| formula | space group | functional | remark | top zone-centre optical mode [1/cm] |
|---|---|---|---|---|
| In$_{2}$GaP$_{3}$ | I-4m2 | r²SCAN | without LO-TO splitting | 349 |